{"compound": "HfHCpCl2 adsorbed on Hf/N-terminated HfN(100)", "method": "rev-vdW-DF2", "shortest bond from adsorbate Hf to surface N [Å]": 2.24, "shortest bond from adsorbate Hf to surface Hf [Å]": 3.08, "shortest bond from adsorbate Cl to surface Hf [Å]": 2.56, "shortest bond from adsorbate H to surface Hf [Å]": 1.99, "longest Hf-C bond length within the adsorbate [Å]": 2.51, "longest C-C bond length within the adsorbate [Å]": 1.43}